Computed values

We ran HSE06 on In3Ag4Cu in P-6m2 and found that its calculated E_gap is 0.00 eV.

When Al2Ga2N3P in Cm is calculated with HSE06, the calculated E_gap is 0.59 eV.

We ran HISS on WMnB4 in Immm and found that its calculated E_gap is 0.00 eV.

We ran r2SCAN+D3(BJ) on Sn2HfS5Se in Cm (-1.5% strain applied along the [001] axis) and found that its calculated E_gap is 0.85 eV.

When B5P3AsSb in R3m is calculated with TASK, the calculated E_gap is 0.43 eV.

We ran HSE06+D3(BJ) on OI2 in I41/amd (remark: doubtful) and found that its calculated E_gap is 0.40 eV.

When MgPb2SnSe4 in P2/m is calculated with HSE06, the calculated E_gap is 0.18 eV.

We ran HISS+SOC on TiAuAgCs2S4 in C222 (under an applied pressure of 1.5 GPa) and found that its calculated E_gap is 2.32 eV.

We ran PBEsol on RuCaSr3N4 in P1 and found that its calculated E_gap is 0.00 eV.

When RbBrF2 in R-3m is calculated with DD-RSH-CAM, the calculated E_gap is 8.03 eV.

When Ga3InTeSe3 in Cm is calculated with DD-r2SCANH, the calculated E_gap is 1.59 eV.

We ran HSEsol on ZnAgAl2 in P4/mmm and found that its calculated E_gap is 0.00 eV.